First-principles data

At the harmonic transition-state theory on r2SCAN+rVV10//rev-vdW-DF2 level, the Cl-transfer step from adsorbed Al(CH3)Cl2 to the Rh(111) surface, Al(CH3)Cl2* → Al(CH3)Cl* + Cl* (remark: the same calculation in rev-vdW-DF2 missed its lab check on barriers; the slab's lower magnetic state isn't used) shows a log10(k_f/s⁻¹) at 200 °C of 11.9, a log10(k_f/s⁻¹) at 300 °C of 12.0, a log10(k_f/s⁻¹) at 400 °C of 12.1, a log10 k_b (s⁻¹ per site, unit coverages) at 300 °C of 9.9 and a base-10 logarithm of the reactive sticking coefficient at 300 °C of 0.0.
At the harmonic transition-state theory on optB88-vdW//rev-vdW-DF2 level, the reaction Ru(Me-amd)2(CO)2* → Ru(Me-amd)(CO)2* + Me-amd* on Ru(0001) (Me-amd: N,N'-dimethylacetamidinate) (remark: the same calculation in rev-vdW-DF2 missed its lab check on barriers; DFT didn't follow the whole path) shows a log10(k_f/s⁻¹) at 200 °C of 11.9, a log10(k_f/s⁻¹) at 300 °C of 12.1, a log10(k_f/s⁻¹) at 400 °C of 12.3, a log10 k_b (s⁻¹ per site, unit coverages) at 300 °C of -2.3 and a base-10 logarithm of the reactive sticking coefficient at 300 °C of 0.0.
At the harmonic transition-state theory on rev-vdW-DF2 level, the surface reaction CH3CO* + O* ⟶ CH2CO* + OH* on the Mo(110) slab (remark: this method missed its lab check on barriers) shows a log10(k_f/s⁻¹) at 200 °C, per site at unit coverages of -1.4, a log10(k_f/s⁻¹) at 300 °C, per site at unit coverages of 1.0, a log10(k_f/s⁻¹) at 400 °C, per site at unit coverages of 2.7 and a log10 k_b (s⁻¹ per site, unit coverages) at 300 °C of 9.2.
According to harmonic transition-state theory on RPBE//rev-vdW-DF2, the reaction SiH2N(CH3)2* → N(CH3)2* + SiH2* on Si-terminated C49-TiSi2(021) (axes a < c < b) (remark: no saddle was found on the path) has a log10(k_f/s⁻¹) at 200 °C of 12.4, a log10(k_f/s⁻¹) at 300 °C of 12.9, a log10(k_f/s⁻¹) at 400 °C of 13.1 and a log10 k_b (s⁻¹ per site, unit coverages) at 300 °C of 9.9.
According to harmonic transition-state theory on optB88-vdW//rev-vdW-DF2, the reaction ring-C6* → chain-C6* on Ru/Si-terminated CsCl-type RuSi(110) (chain-C6: a chain of bare carbon atoms, ring-C6: a ring of bare carbon atoms) (remark: the same calculation in rev-vdW-DF2 missed its lab check on barriers; the surface itself rearranges) has a log10(k_f/s⁻¹) at 200 °C of -6.2, a log10(k_f/s⁻¹) at 300 °C of -2.7 and a log10(k_f/s⁻¹) at 400 °C of -0.3.
According to harmonic transition-state theory on optB88-vdW//rev-vdW-DF2, CH3C* dissociation into CH3* and C* on the Al/Ni-terminated NiAl(110) surface (remark: the same calculation in rev-vdW-DF2 missed its lab check on barriers) has a log10(k_f/s⁻¹) at 200 °C of -1.9, a log10(k_f/s⁻¹) at 300 °C of 0.7, a log10(k_f/s⁻¹) at 400 °C of 2.6 and a log10 k_b (s⁻¹ per site, unit coverages) at 300 °C of 7.1.
According to harmonic transition-state theory on r2SCAN+rVV10//rev-vdW-DF2, the reaction Al(N(CH3)3)* → Al* + N(CH3)3* on Al-terminated θ-CuAl2(001) (remark: the same calculation in rev-vdW-DF2 missed its lab check on barriers) has a log10(k_f/s⁻¹) at 200 °C of 8.0, a log10(k_f/s⁻¹) at 300 °C of 8.9, a log10(k_f/s⁻¹) at 400 °C of 9.6 and a log10 k_b (s⁻¹ per site, unit coverages) at 300 °C of 7.8.
According to harmonic transition-state theory on optB88-vdW//rev-vdW-DF2, the reaction Ru(acac)2* → Ru(CH3C(O)CC(CH3)O)(acac)* + H* on Al-terminated RuAl(100) (acac: acetylacetonate) (remark: the same calculation in rev-vdW-DF2 missed its lab check on barriers; the barrier may be too low, as DFT didn't follow the whole path) has a log10(k_f/s⁻¹) at 200 °C of -7.0, a log10(k_f/s⁻¹) at 300 °C of -3.4, a log10(k_f/s⁻¹) at 400 °C of -0.9 and a log10 k_b (s⁻¹ per site, unit coverages) at 300 °C of -5.4.
According to harmonic transition-state theory on optB88-vdW//rev-vdW-DF2, surface decomposition of (CH3)3CN* to CH3C(CH2)(CH3)N* + H* on the Si termination of Mo3Si(110) (remark: the same calculation in rev-vdW-DF2 missed its lab check on barriers) has a log10(k_f/s⁻¹) at 200 °C of -1.3, a log10(k_f/s⁻¹) at 300 °C of 1.1, a log10(k_f/s⁻¹) at 400 °C of 2.8 and a log10 k_b (s⁻¹ per site, unit coverages) at 300 °C of 4.2.
According to harmonic transition-state theory on optB88-vdW//rev-vdW-DF2, B–N bond scission of BN* to B* + N* over Ir(111) (remark: the same calculation in rev-vdW-DF2 missed its lab check on barriers) has a log10(k_f/s⁻¹) at 200 °C of 1.7, a log10(k_f/s⁻¹) at 300 °C of 3.7, a log10(k_f/s⁻¹) at 400 °C of 5.0 and a log10 k_b (s⁻¹ per site, unit coverages) at 300 °C of 0.7.
At the harmonic transition-state theory on rev-vdW-DF2 level, Ti(CH3CH(CH2)CH3)F3* → Ti(CH3C(CH2)CH3)F3* + H* on the Al-terminated Al3Ti(110) surface (remark: this method missed its lab check on barriers; the barrier may be too low, as DFT didn't follow the whole path) shows a log10(k_f/s⁻¹) at 200 °C of 8.3, a log10(k_f/s⁻¹) at 300 °C of 9.1, a log10(k_f/s⁻¹) at 400 °C of 9.7 and a log10 k_b (s⁻¹ per site, unit coverages) at 300 °C of 12.7.
According to harmonic transition-state theory on r2SCAN+rVV10//rev-vdW-DF2, the decomposition of chemisorbed or physisorbed CH3I to surface-bound CH3 and I on Al/Co-terminated CoAl(110) (remark: the same calculation in rev-vdW-DF2 missed its lab check on barriers; the energy of spin polarization is rev-vdW-DF2's; the program warned about an electronic state; the slab's lower magnetic state isn't used) has a log10(k_f/s⁻¹) at 200 °C of 7.5, a log10(k_f/s⁻¹) at 300 °C of 8.5, a log10(k_f/s⁻¹) at 400 °C of 9.3, a log10 k_b (s⁻¹ per site, unit coverages) at 300 °C of -7.4 and a base-10 logarithm of the reactive sticking coefficient at 300 °C of 0.0.